ZnCdV2O7 (space group C2)
functional: GGA-PBE
atomic volume: 14 Å³/atom

monoclinic VAlSe2Te2 (space group Pm), 2D sheet, number of layers: 1
functional: PBE+D3(BJ)
remark: doubtful
spin polarization near the Fermi level: 51.52 %